Calculated properties

| Compound | Symmetry | System | Theory | Estimated lowest Eu²⁺ 4f→5d absorption energy [eV] |
|---|---|---|---|---|
| colquiriite-type AlSrLiF6 | - | - | r2SCAN+U ΔSCF, scaled to measurement | 3.39 |
| Ba3Rb6P4S16 | P-42m | site: Ba1 | r2SCAN+U ΔSCF, scaled to measurement | 2.85 |